Crystal  Space group  Theory  Result
La2O2ICl  #99  r2SCAN with spin–orbit coupling  r²SCAN bandgap including SOC 3.63 eV
Ga12Rh6Sr  #166  r²SCAN  electric field gradient Vzz at Sr -0.45 ×10²¹ V/m²; (Vxx − Vyy)/Vzz at the Sr site 0.00; Sr quadrupolar coupling constant CQ (absolute value) 3.31 MHz; highest nuclear quadrupole resonance frequency of strontium 0.552 MHz; electric field gradient Vzz at Rh -2.62 ×10²¹ V/m²; (Vxx − Vyy)/Vzz at the Rh site 0.89
Ta3TiMg4N8  #166  r²SCAN  DOS(EF) (with SOC) 0.26 per eV per atom; E_coh (SOC) 5.88 eV per atom
wurtzite beryllium telluride  -  r2SCAN shifted to the HSE06 gap with spin–orbit coupling  photon energy at which the direct absorption coefficient reaches 1 μm⁻¹ 3.84 eV; calculated blueshift of the absorption onset from the bandgap 1.22 eV; photon energy at which the direct absorption coefficient reaches 10 μm⁻¹ 4.35 eV; optical absorption coefficient for vertical transitions at a wavelength of 589 nm 0.00 per μm; η_max of an ideal 0.5 μm thick solar cell (direct transitions only) 0.2 %